First-principles data

| Formula | Case | Theory | Remark | Result |
|---|---|---|---|---|
| CH2CH2OH* → CHCH2OH* + H* on Ru(0001) | - | r²SCAN+rVV10//rev-vdW-DF2 | the same calculation in rev-vdW-DF2 missed its lab check | activation barrier relative to the adsorbed reactant 0.36 eV |
| Ti monomer on bare TaC(100) | non-reacted adsorption configuration | r²SCAN+rVV10 | this method missed its lab check | atomic binding energy to the surface, referenced to the atom in vacuum (positive if bound) 3.57 eV |